First-principles data

When calcite-type ScBO3 (R-3c) (temperature: 300, carriers: electrons, doping: 19) is calculated with r²SCAN's bands with HSE06's correction to the gap (without spin-orbit coupling), the calculated E_g of the input bands is 6.30 eV.
We ran r²SCAN, with independent particles on Fe7Ni5 (P4/mmm) and found that its k (film, λ = 193 nm) is 1.63 and its real part of the film's complex refractive index at 193 nm is 1.06.